polar orthorhombic (Pca21) Hf0.5Zr0.5O2 with Ba on 3.12% of the cation sites and W on 3.12% of the cation sites, stress-free, one quasi-random Hf15Zr15BaWO64 cell, single domain, axis 1 the long one and 3 along the polarization as counted from fluorite / r2SCAN+rVV10 (remark: not checked against measurements) / elastic stiffness coefficient c11 (Voigt notation): 320 GPa / elastic stiffness coefficient c22 (Voigt notation): 375 GPa / elastic stiffness coefficient c33 (Voigt notation): 349 GPa / elastic stiffness coefficient c23 (Voigt notation): 127 GPa / elastic stiffness coefficient c13 (Voigt notation): 91 GPa / elastic stiffness coefficient c12 (Voigt notation): 129 GPa